Computed values

NaLiRaSnSe4 [I-4] / DFT (PBEsol) / K0 31 GPa
KNaBa2Br6 [R3] / evGW@r2SCAN / computed Eg (direct) 7.611 eV
La2PtZnN [P4/mmm] / DFT (PBEsol) / elastic stiffness constant C33 169.3 GPa / elastic stiffness constant C44 42.63 GPa / ν_VRH 0.302 / vL (polycrystal) 4.207 km/s / transverse sound velocity vt of the polycrystalline aggregate 2.240 km/s / θD from elastic constants 274.4 K
diyttrium carbide electride / rev-vdW-DF2 (remark: without LO-TO splitting) / highest phonon wavenumber at q = 0 (without LO–TO splitting) 365 cm⁻¹
BaPb3S4 [Cmmm], +0.8% uniaxial strain along [010] / DFT (PBEsol) / computed Eg (direct) 0.778 eV
SrCuZn2In [Imm2] / r2SCAN+SOC / atomic volume 21.1 Å³/atom
Gd3RbTl2S6 [C2/m] / DFT (PBEsol) / heat of formation -1.64 eV/atom
Ni9Cu2Ag [C2/m] / DFT-LDA (remark: doubtful: it includes the strain energy of another functional's geometry) / enthalpy of mixing ΔH_mix from the R-3m end members Ni3Cu and Ni3Ag 4.568 meV/atom
C3ClN [P2_1/m] / r2SCAN+rVV10+SOC / computed Eg 3.88 eV
Rh3P3ICl5 [P31m] / r2SCAN+D3(BJ) / atomic volume 21.0 Å³/atom
CrAu4 [I4/m] / PET-OMat-S (machine-learned potential) (remark: not the ground state) / lowest optical phonon frequency at Γ (imaginary shown as negative) 64.67 cm⁻¹
Ta2Mo3 [R-3m] / PET-OMat-S (machine-learned potential) / K0 230 GPa